r2SCAN meta-GGA gives Sc35FeSb18P18 (P3m1) (element: Fe) a range of the isomer shifts of ⁵⁷Fe's sites of 0.00 mm/s and a quadrupole splitting of ⁵⁷Fe of 0.04 mm/s.